Computed values

When ScYN2 (space group P3m1) is calculated with DFT (PBEsol), the electron effective mass is 0.68 electron masses.
We ran r2SCAN meta-GGA on tetragonal AgInLa2Sb4 (space group P-4m2) and found that its density of states within about 0.2 eV of the Fermi level is 0.360 states/eV per atom.